Calculated properties

* surface reaction CFO_ads → CF_ads + O_ads on single-crystal Rh(211): rev-vdW-DF2 O-C bond length in the transition state (breaking bond) 1.87 Å, abs(ν_imag) at the TS, rigid slab 433 cm-1, net Bader charge on the adsorbate in the activated complex -0.83 e, zero-point energy correction to the forward activation energy -0.06 eV
* the reaction CF2O* → CF2* + O* on Ir(111): rev-vdW-DF2 O-C bond length in the transition state (breaking bond) 2.07 Å, abs(ν_imag) at the TS, rigid slab 376 cm-1, net Bader charge on the adsorbate in the activated complex -0.73 e, zero-point energy correction to the forward activation energy -0.04 eV